DFT results

Nb<sub>9</sub>Pd<sub>25</sub>Au<sub>2</sub> (Immm), intermediate pair configuration | r2SCAN | shortest Au···Au pair distance d<sub>min</sub>: 3.901 Å
Ca<sub>4</sub>Mg<sub>2</sub>Pd<sub>5</sub>AuAs<sub>8</sub> (Amm2), near configuration | r2SCAN | shortest Au···Au pair distance d<sub>min</sub>: 4.268 Å
Mg4Pd9AuP4 (Cm), far pair | r2SCAN | shortest Au···Au pair distance d<sub>min</sub>: 4.908 Å
Ir<sub>13</sub>AuRh<sub>2</sub> (Pmma), intermediate pair configuration | r2SCAN | shortest Au···Au pair distance d<sub>min</sub>: 3.846 Å
Cd<sub>3</sub>Zn<sub>13</sub>Au<sub>2</sub>Se<sub>12</sub>Te<sub>6</sub> (P1), near configuration | r2SCAN | shortest Au···Au pair distance d<sub>min</sub>: 2.729 Å
Ag11AuSn4 (Pm), far pair | r2SCAN | shortest Au···Au pair distance d<sub>min</sub>: 5.146 Å
Ca<sub>3</sub>Mg<sub>3</sub>Pd<sub>5</sub>AuGa<sub>6</sub> (C2/m), near configuration | r2SCAN | shortest Au···Au pair distance d<sub>min</sub>: 3.870 Å
Pd<sub>7</sub>AuNi<sub>4</sub>Zn<sub>4</sub> (Immm), near configuration | PBEsol | shortest Au···Au pair distance d<sub>min</sub>: 3.737 Å
Ag9AuSn4 (P-1), close pair | r2SCAN | shortest Au···Au pair distance d<sub>min</sub>: 2.980 Å